Computed values

[ωB97M-V//ωB97X-D3(BJ)] gas-phase dissociative ionization e⁻ + RuMe(CO) → RuMe + CO⁺ + 2 e⁻ (remark: not checked against measurements): thermochemical threshold energy at 0 K = 16.06 eV
[ωB97M-V//ωB97X-D3(BJ)] gas-phase dissociative ionization e⁻ + Zr(CH2Ph)Cl3 → ZrCl3 + CH2Ph⁺ + 2 e⁻ (remark: not checked against measurements): thermochemical threshold energy at 0 K = 9.87 eV
[B2GP-PLYP-D3(BJ)//ωB97X-D3(BJ)] the gas-phase dissociative ionization e⁻ + Fe(CO)2(NO) → Fe(CO)2 + NO⁺ + 2 e⁻ (remark: not checked against measurements; the double hybrid and the other functionals disagree; spin-contaminated): thermochemical threshold energy at 0 K = 10.36 eV
[B2GP-PLYP-D3(BJ)//ωB97X-D3(BJ)] the gas-phase ion-pair formation e⁻ + PEt → P⁻ + C2H5⁺ + e⁻ (remark: not checked against measurements): thermochemical threshold energy at 0 K = 9.96 eV
[ωB97M-V//ωB97X-D3(BJ)] the gas-phase dissociative ionization e⁻ + TiCl3(acac) → TiCl3⁺ + acac + 2 e⁻, acac: acetylacetonato (remark: not checked against measurements): thermochemical threshold energy at 0 K = 12.76 eV
[r2SCAN-D4//ωB97X-D3(BJ)] the gas-phase dissociative electron attachment e⁻ + Ga(MeCp) → Ga + MeCp⁻ (remark: not checked against measurements): thermochemical threshold energy at 0 K = 1.96 eV
[B2GP-PLYP-D3(BJ)//ωB97X-D3(BJ)] gas-phase dissociative ionization e⁻ + CuF(dmap) → CuF⁺ + dmap + 2 e⁻, dmap: 1-dimethylamino-2-propoxo (remark: not checked against measurements): thermochemical threshold energy at 0 K = 14.04 eV
[ωB97M-V//ωB97X-D3(BJ)] gas-phase dissociative electron attachment e⁻ + SiEtCl2 → SiCl2⁻ + C2H5 (remark: not checked against measurements): thermochemical threshold energy at 0 K = 0.68 eV
[PBE0-D3(BJ)//ωB97X-D3(BJ)] gas-phase dissociative ionization e⁻ + RhCp(PMe3) → RhCp + PMe3⁺ + 2 e⁻ (remark: not checked against measurements; a ground state's spin is unsure): thermochemical threshold energy at 0 K = 9.60 eV
[B2GP-PLYP-D3(BJ)//ωB97X-D3(BJ)] gas-phase dissociative ionization e⁻ + Ti(SiH3)(OMe)3 → Ti(SiH3)(OMe)2⁺ (rearranged) + OCH3 + 2 e⁻ (remark: not checked against measurements; a ground state's spin is unsure): thermochemical threshold energy at 0 K = 11.20 eV
[PBE0-D3(BJ)//ωB97X-D3(BJ)] the gas-phase dissociative ionization e⁻ + AlCl2(NHtBu) → AlCl2 + NHtBu⁺ (rearranged) + 2 e⁻ (remark: not checked against measurements): thermochemical threshold energy at 0 K = 9.03 eV
[B2GP-PLYP-D3(BJ)//ωB97X-D3(BJ)] gas-phase ion-pair formation e⁻ + Mg(NMe2) → Mg⁺ + NMe2⁻ + e⁻ (remark: not checked against measurements): thermochemical threshold energy at 0 K = 8.39 eV
[r2SCAN-D4//ωB97X-D3(BJ)] gas-phase dissociative ionization e⁻ + SiHEt2 → SiEt2 + H⁺ + 2 e⁻ (remark: not checked against measurements): thermochemical threshold energy at 0 K = 16.64 eV
[r2SCAN-D4//ωB97X-D3(BJ)] the gas-phase ion-pair formation e⁻ + POBr → PO⁺ + Br⁻ + e⁻ (remark: not checked against measurements): thermochemical threshold energy at 0 K = 8.51 eV
[B2GP-PLYP-D3(BJ)//ωB97X-D3(BJ)] gas-phase ion-pair formation e⁻ + iBu → Me2C=CH2⁺ + H⁻ + e⁻, parent molecule: isobutyl radical (remark: not checked against measurements): thermochemical threshold energy at 0 K = 9.70 eV
[PBE0-D3(BJ)//ωB97X-D3(BJ)] the gas-phase dissociative ionization e⁻ + GaH2(SiMe3) → GaH(SiMe3) + H⁺ + 2 e⁻ (remark: not checked against measurements): thermochemical threshold energy at 0 K = 16.79 eV
[r2SCAN-D4//ωB97X-D3(BJ)] the gas-phase ion-pair formation e⁻ + SnMe3(Me-amd) → SnMe2(Me-amd)⁺ + CH3⁻ + e⁻, Me-amd: N,N'-dimethylacetamidinato (remark: not checked against measurements): thermochemical threshold energy at 0 K = 7.60 eV
[B2GP-PLYP-D3(BJ)//ωB97X-D3(BJ)] the gas-phase dissociative ionization e⁻ + SbCl3(OH2) → SbCl2(OH2) + Cl⁺ + 2 e⁻ (remark: not checked against measurements): thermochemical threshold energy at 0 K = 16.27 eV
[B2GP-PLYP-D3(BJ)//ωB97X-D3(BJ)] gas-phase dissociative electron attachment e⁻ + AsMe2(iPr) → AsMe(iPr)⁻ + CH3 (remark: not checked against measurements): thermochemical threshold energy at 0 K = 1.95 eV
[CCSD(T)//ωB97X-D3(BJ)] the gas-phase dissociative electron attachment e⁻ + dmae → CH2NMe2⁻ + HCHO, parent molecule: 2-dimethylaminoethoxyl radical (remark: not checked against measurements): thermochemical threshold energy at 0 K = 0.34 eV
[ωB97M-V//ωB97X-D3(BJ)] gas-phase DEA reaction HNiPr2 + e⁻ → NiPr2 + H⁻, parent molecule: diisopropylamine (remark: not checked against measurements): thermochemical threshold energy at 0 K = 3.20 eV
[B2GP-PLYP-D3(BJ)//ωB97X-D3(BJ)] the gas-phase dissociative electron attachment e⁻ + MnI(CO)4 → Mn(CO)4 + I⁻ (remark: not checked against measurements; a ground state's spin is unsure; spin-contaminated): thermochemical threshold energy at 0 K = 0.11 eV
[PBE0-D3(BJ)//ωB97X-D3(BJ)] polar dissociation of an isolated SiBr4 molecule to SiBr3⁺ and Br⁻ by electron impact (remark: not checked against measurements): thermochemical threshold energy at 0 K = 8.10 eV
[ωB97M-V//ωB97X-D3(BJ)] gas-phase DEA reaction YH2(OH) + e⁻ → YH(OH) + H⁻ (remark: not checked against measurements): thermochemical threshold energy at 0 K = 2.33 eV
[CCSD(T)//ωB97X-D3(BJ)] polar dissociation of an isolated RuHCl2 molecule to RuHCl⁺ and Cl⁻ by electron impact (remark: not checked against measurements): thermochemical threshold energy at 0 K = 8.79 eV
[r2SCAN-D4//ωB97X-D3(BJ)] gas-phase DEA reaction C2F5COF + e⁻ → CF2CF2CFO + F⁻, parent molecule: pentafluoropropionyl fluoride (remark: not checked against measurements): thermochemical threshold energy at 0 K = 1.85 eV
[ωB97M-V//ωB97X-D3(BJ)] reaction Si(SH)3(g) + e⁻ → Si(SH)2(g) + SH⁻(g) (remark: not checked against measurements): thermochemical threshold energy at 0 K = -0.45 eV
[B2GP-PLYP-D3(BJ)//ωB97X-D3(BJ)] dissociative attachment of a free electron to NO3 (gas phase, products NO2⁻ and O), parent molecule: the neutral radical of the nitrato ligand (remark: not checked against measurements): thermochemical threshold energy at 0 K = -0.25 eV
[ωB97M-V//ωB97X-D3(BJ)] gas-phase ion-pair formation e⁻ + Hmmp → CH3OCH2C(CH3)2⁺ + OH⁻ + e⁻, parent molecule: 1-methoxy-2-methyl-2-propanol (remark: not checked against measurements): thermochemical threshold energy at 0 K = 8.94 eV
[PBE0-D3(BJ)//ωB97X-D3(BJ)] the gas-phase dissociative ionization e⁻ + SeOF → SeO⁺ + F + 2 e⁻ (remark: not checked against measurements): thermochemical threshold energy at 0 K = 13.50 eV
[B2GP-PLYP-D3(BJ)//ωB97X-D3(BJ)] polar dissociation of an isolated PdF4 molecule to PdF3⁺ and F⁻ by electron impact (remark: not checked against measurements; a ground state's spin is unsure): thermochemical threshold energy at 0 K = 10.61 eV
[B2GP-PLYP-D3(BJ)//ωB97X-D3(BJ)] polar dissociation of an isolated PO2F molecule to PO2⁺ and F⁻ by electron impact (remark: not checked against measurements): thermochemical threshold energy at 0 K = 12.42 eV